r2SCAN run on Cl8KRb2Sn2 (P-1) (remark: doubtful: the average over energy may be far from the value at the Fermi level itself, and can even change the other way) finished: density of states within about 0.4 eV of the Fermi level = 0.214 states/eV per atom
r2SCAN run on rock-salt CNb (Fm-3m), carbon-site nitrogen, substituted fraction x = 1/27 finished: density of states within about 0.4 eV of the Fermi level = 0.351 states/eV per atom
PBEsol run on Cu3VZr2 (R-3m) finished: density of states within about 0.4 eV of the Fermi level = 1.086 states/eV per atom, spin polarisation near the Fermi level = 1.03 %, shear modulus (Hill average) = 54.08 GPa, Young's modulus (Hill average) = 143.5 GPa, elastic constant C11 = 200.6 GPa, elastic constant C12 = 115.3 GPa
r²SCAN+rVV10 run on CaCuO2 (P4/mmm), copper-site tin, substituted fraction x = 1/8 finished: density of states within about 0.4 eV of the Fermi level = 0.112 states/eV per atom
HSE06 run on Hf2Zr3N4 (P-3m1) finished: density of states within about 0.4 eV of the Fermi level = 0.332 states/eV per atom
PBEsol run on Ni9Ga2As (P4/mmm), neutral Ni vacancy (site 4 of 4), 48-atom cell finished: density of states within about 0.4 eV of the Fermi level = 0.934 states/eV per atom, spin polarisation near the Fermi level = -8.66 %, net spin moment of the cell = 2.72 μB, largest spin moment on one atom = 0.158 μB
PBEsol+U+SOC run on GdOs2Si2 (I4/mmm), Mo substituting for Os, 1 in 10 finished: density of states within about 0.4 eV of the Fermi level = 0.609 states/eV per atom, net spin moment of the cell = 35.53 μB, largest spin moment on one atom = 6.871 μB, largest orbital moment on one atom, in size = 0.005 μB
rVV10 run on Mo3Se8Ta (Imm2), molybdenum-site bismuth (site 2 of 2), substituted fraction x = 1/6 finished: density of states within about 0.4 eV of the Fermi level = 0.552 states/eV per atom
r²SCAN+D3(BJ) run on YZnGa5 (P4/mmm), neutral Zn vacancy, 28-atom cell finished: density of states within about 0.4 eV of the Fermi level = 0.317 states/eV per atom
HSE06 run on C4Cr4Mo2NbZr (I4mm) finished: density of states within about 0.4 eV of the Fermi level = 0.463 states/eV per atom, shear modulus (Hill average) = 167.5 GPa, Young's modulus (Hill average) = 420.2 GPa, highest zone-centre vibration of the computed cell = 732.5 cm⁻¹, energy of mixing from NbMoCr2C2 and ZrMoCr2C2 in the P4mm structure = -0.150 meV/atom, Poisson's ratio (Hill average) = 0.254
r²SCAN+SOC run on Ca2PdRhSn4 (Amm2), neutral calcium antisite on the rhodium site, 32 atoms per supercell finished: density of states within about 0.4 eV of the Fermi level = 0.383 states/eV per atom
r2SCAN run on CuNi2Sn (P4/mmm), neutral nickel-site vacancy, 32 atoms per supercell finished: density of states within about 0.4 eV of the Fermi level = 0.506 states/eV per atom